compound  space group  method  incompressibility [GPa]
Sc₄GeN₃  P6₃/mmc, no. 194  r2SCAN  162
NiPd₃Al₄  P4/mmm, no. 123  r2SCAN  173
La₂Zn₅Ge  Cmcm, no. 63  r2SCAN  75
Sc₂NiSi  P2₁/m, no. 11  r2SCAN  101
Ba3Ag4As4  Immm  r2SCAN+rVV10  61
Ca₂RuP₄  Pbca, no. 61  r2SCAN  90
NbCo₂B₂  I4/mmm, no. 139  r2SCAN  300
RbNa₂BO₃  Pmmn, no. 59  r2SCAN  54